Computed values

β-Si$_{3}$N$_{4}$(0001) with 6.0 NH$_{2}$/nm² and 6.0 NH/nm², band of the wag of NH2 bonded to Hf and Si (the lower in wavenumber of 2 such; one mode per cell) at the reacting site before the step N-HfCl(NH2)2* + NH3 → N-Hf(NH2)3* + HCl (earlier: HfCl4 binds at N-H and loses Cl as HCl, then NH3 replaces the grafted group's Cl with NH2, releasing HCl (twice)), 1.5 nm² cell
functional: DFT (PBEsol)
remark: such values missed their lab check in r2SCAN+rVV10
band position (harmonic approximation): 821 cm-1

uncovered (0001) face of ruthenium, band of the C-C stretch of CH bonded to two C and Ru (the 3rd highest in wavenumber of 5 such; one mode per cell) at the reacting site after the step RuCp2 → Ru(C5H5)* + C5H5*, 1.0 nm² cell
functional: r²SCAN+rVV10
remark: such values missed their lab check in r2SCAN+rVV10; the product may have lower forms
band position (harmonic approximation): 1127 cm-1
vibrational wavenumber in the harmonic approximation with hydrogen exchanged for deuterium: 1070 cm-1